Relaxed structures from a DFT study of these cases:
- solid Fe(C5H7O3)3 (C5H7O3 has SMILES COC(=O)C=C(C)[O-]); molecular crystal, hypothetical packing copied from the Al analogue
- gaseous Fe(C5H7O3)3 (C5H7O3 has SMILES COC(=O)C=C(C)[O-]); hypothetical packing copied from the Al analogue

They can include metastable forms, forms that only their symmetry keeps from distorting, and reference structures, such as a clean host or a free molecule. Many lattices were held, and may come from another functional.

A free molecule (15 C, 1 Fe, 21 H and 9 O atoms, net moment 1 μB), relaxed in rev-vdW-DF2:
46
pbc="F F F"
H 3.656 0.048 2.448
H -3.848 -2.047 0.254
H -0.481 3.014 -2.657
H 3.603 -4.055 0.829
H 2.507 -3.202 -0.326
H 1.862 -3.805 1.231
H -1.652 -0.905 -3.399
H -2.498 -2.407 -3.939
H -0.923 -2.507 -3.063
H 3.551 1.465 -3.514
H 2.763 0.015 -2.782
H 3.466 1.273 -1.72
H 1.592 2.516 3.754
H 2.251 3.242 2.279
H 3.305 2.222 3.314
H -3.459 -0.381 3.252
H -2.632 -1.918 3.555
H -4.15 -1.902 2.6
H -3.551 2.412 -1.11
H -2.601 3.711 -1.905
H -2.751 3.644 -0.12
O 3.153 -2.156 1.374
O -2.645 -2.056 -1.95
O 1.717 1.835 -2.737
O 1.145 -1.35 0.767
O -0.918 -1.017 -0.951
O 1.105 0.655 -0.923
O 0.641 1.261 1.641
O -1.246 -0.6 1.777
O -1.46 1.348 0.077
C 2.255 -1.141 1.338
C -2.091 -1.507 -0.841
C 0.799 1.541 -1.781
C 2.671 0.046 1.987
C -2.87 -1.575 0.326
C -0.398 2.284 -1.854
C 1.839 1.147 2.128
C -2.392 -1.154 1.568
C -1.431 2.165 -0.927
C 2.745 -3.382 0.732
C -1.87 -1.957 -3.163
C 2.953 1.093 -2.675
C 2.289 2.347 2.919
C -3.219 -1.361 2.81
C -2.651 3.042 -1.036
Fe -0.13 0.062 0.412

A free molecule (15 C, 1 Fe, 21 H and 9 O atoms, net moment 5 μB), relaxed in rev-vdW-DF2:
46
pbc="F F F"
H 3.999 0.069 2.383
H -4.036 -1.813 0.08
H -0.76 2.529 -2.949
H 3.897 -3.824 0.316
H 2.591 -2.925 -0.549
H 2.229 -3.741 1
H -1.366 -0.793 -3.272
H -2.324 -2.162 -3.961
H -0.869 -2.483 -2.944
H 3.341 1.082 -3.657
H 2.722 -0.151 -2.491
H 3.379 1.398 -1.88
H 2.022 2.333 4.178
H 2.471 3.18 2.691
H 3.678 2.138 3.515
H -3.816 -0.183 3.133
H -3.259 -1.824 3.495
H -4.633 -1.584 2.366
H -3.663 2.108 -1.094
H -2.887 3.282 -2.208
H -2.96 3.597 -0.443
O 3.441 -2.034 1.15
O -2.626 -1.861 -1.979
O 1.53 1.535 -2.867
O 1.316 -1.302 0.963
O -0.898 -1.076 -0.759
O 1.106 0.854 -0.759
O 0.85 1.149 2.128
O -1.497 -0.657 1.915
O -1.396 1.564 0.185
C 2.491 -1.09 1.373
C -2.106 -1.433 -0.798
C 0.696 1.438 -1.797
C 2.954 0.049 2.081
C -3.028 -1.454 0.283
C -0.571 2.045 -1.992
C 2.106 1.089 2.441
C -2.672 -1.089 1.574
C -1.529 2.101 -0.986
C 3.001 -3.206 0.431
C -1.728 -1.818 -3.109
C 2.827 0.923 -2.703
C 2.617 2.247 3.256
C -3.667 -1.183 2.698
C -2.832 2.821 -1.214
Fe -0.14 0.153 0.776

A free molecule (15 C, 1 Fe, 21 H and 9 O atoms, net moment 3 μB), relaxed in rev-vdW-DF2:
46
pbc="F F F"
H 2.984 -0.447 3.517
H -3.635 -1.908 0.365
H -0.816 2.837 -3.04
H 3.251 -4.242 1.288
H 3.095 -3.066 -0.071
H 1.628 -3.625 0.79
H -1.768 -0.909 -3.505
H -2.791 -2.333 -3.936
H -1.147 -2.565 -3.229
H 3.177 1.485 -4.304
H 2.656 0.111 -3.252
H 3.385 1.57 -2.512
H 1.162 2.463 4.004
H 2.595 3.011 3.12
H 2.763 1.747 4.384
H -2.944 -0.167 3.237
H -2.164 -1.725 3.558
H -3.746 -1.684 2.713
H -3.554 2.187 -0.988
H -2.861 3.475 -2.03
H -2.751 3.579 -0.243
O 2.876 -2.344 1.888
O -2.695 -1.963 -1.945
O 1.455 1.832 -3.294
O 1.565 -1.081 0.57
O -0.782 -1.072 -1.128
O 1.212 0.858 -1.285
O 1.144 1.494 1.517
O -0.845 -0.568 1.632
O -1.228 1.45 -0.018
C 2.221 -1.18 1.658
C -1.954 -1.477 -0.908
C 0.712 1.592 -2.19
C 2.379 -0.193 2.649
C -2.627 -1.5 0.341
C -0.554 2.224 -2.18
C 1.853 1.096 2.514
C -2.039 -1.068 1.522
C -1.421 2.143 -1.101
C 2.694 -3.382 0.902
C -2.049 -1.937 -3.234
C 2.755 1.202 -3.334
C 2.122 2.129 3.579
C -2.78 -1.177 2.829
C -2.722 2.899 -1.107
Fe 0.188 0.231 0.258

The crystal (Fe(C5H7O3)3, net moment 10 μB), relaxed in rev-vdW-DF2 with the lattice free:
{"group": "P-1", "cell": {"a": 6.288, "b": 10.121, "c": 14.676, "alpha": 91.93, "beta": 94.05, "gamma": 99.82}, "sites": [["C", "2i", 0.0553, 0.9797, 0.6383], ["C", "2i", 0.0936, 0.3092, 0.0499], ["C", "2i", 0.0987, 0.3709, 0.7401], ["C", "2i", 0.2313, 0.9897, 0.158], ["C", "2i", 0.2344, 0.3202, 0.8072], ["C", "2i", 0.2374, 0.783, 0.8888], ["C", "2i", 0.2388, 0.6623, 0.3494], ["C", "2i", 0.2421, 0.3211, 0.4965], ["C", "2i", 0.3091, 0.8365, 0.6061], ["C", "2i", 0.4068, 0.8949, 0.886], ["C", "2i", 0.4129, 0.1081, 0.1635], ["C", "2i", 0.4137, 0.2955, 0.4353], ["C", "2i", 0.4206, 0.6704, 0.093], ["C", "2i", 0.441, 0.387, 0.8361], ["C", "2i", 0.4849, 0.8155, 0.5548], ["Fe", "2i", 0.3968, 0.6329, 0.7373], ["H", "2i", 0.0274, 0.952, 0.4019], ["H", "2i", 0.0388, 0.387, 0.008], ["H", "2i", 0.0591, 0.1098, 0.3463], ["H", "2i", 0.0759, 0.0262, 0.1554], ["H", "2i", 0.1005, 0.342, 0.4543], ["H", "2i", 0.1336, 0.0307, 0.7025], ["H", "2i", 0.1555, 0.3513, 0.1183], ["H", "2i", 0.1723, 0.6618, 0.4167], ["H", "2i", 0.1723, 0.2242, 0.8354], ["H", "2i", 0.1933, 0.2359, 0.5395], ["H", "2i", 0.2184, 0.2664, 0.0164], ["H", "2i", 0.2338, 0.9226, 0.0979], ["H", "2i", 0.2423, 0.9318, 0.22], ["H", "2i", 0.2619, 0.6751, 0.1191], ["H", "2i", 0.2648, 0.5613, 0.3295], ["H", "2i", 0.304, 0.4114, 0.5412], ["H", "2i", 0.3901, 0.7349, 0.351], ["H", "2i", 0.3918, 0.6033, 0.0308], ["H", "2i", 0.3978, 0.984, 0.9285], ["H", "2i", 0.4642, 0.1129, 0.4965], ["H", "2i", 0.4954, 0.771, 0.0744], ["O", "2i", 0.083, 0.8025, 0.9451], ["O", "2i", 0.0934, 0.7104, 0.2819], ["O", "2i", 0.1415, 0.4801, 0.7006], ["O", "2i", 0.2208, 0.9453, 0.5821], ["O", "2i", 0.2225, 0.6703, 0.847], ["O", "2i", 0.2286, 0.7646, 0.668], ["O", "2i", 0.3875, 0.2087, 0.2163], ["O", "2i", 0.4611, 0.3858, 0.3754], ["O", "2i", 0.47, 0.4993, 0.1942]]}

A free molecule (15 C, 1 Fe, 21 H and 9 O atoms, net moment 5 μB), relaxed in rev-vdW-DF2:
46
pbc="F F F"
H 0.174 -1.715 -4.345
H -2.247 -0.592 3.756
H 2.758 2.471 1.515
H -3.486 0.734 -4.18
H -2.602 1.318 -2.716
H -3.59 -0.171 -2.621
H -0.597 3.061 1.925
H -1.993 3.711 2.87
H -2.243 3.033 1.217
H 1.97 2.295 -2.834
H 1.851 4.064 -2.492
H 0.438 2.975 -2.208
H 2.071 -4.021 -2.528
H 3.111 -2.598 -2.692
H 2.083 -3.108 -4.072
H -0.908 -3.72 3.092
H -2.495 -3.773 2.309
H -2.319 -2.961 3.9
H 1.831 0.197 3.972
H 3.191 1.28 3.524
H 3.31 -0.495 3.288
O -1.823 -0.34 -3.742
O -1.922 1.687 2.796
O 2.018 2.917 -0.829
O -1.233 -0.52 -1.573
O -1.066 0.733 0.938
O 1.06 0.875 -0.863
O 1.035 -2.026 -1.135
O -0.977 -2.038 1.028
O 1.402 -0.581 1.466
C -0.979 -0.793 -2.779
C -1.556 0.584 2.091
C 1.711 1.741 -0.219
C 0.109 -1.559 -3.27
C -1.792 -0.642 2.769
C 2.196 1.631 1.11
C 1.037 -2.152 -2.425
C -1.513 -1.876 2.198
C 2.042 0.473 1.863
C -2.947 0.436 -3.274
C -1.668 2.953 2.15
C 1.533 3.063 -2.18
C 2.135 -3.019 -2.98
C -1.836 -3.15 2.933
C 2.638 0.375 3.243
Fe 0.083 -0.761 0.003
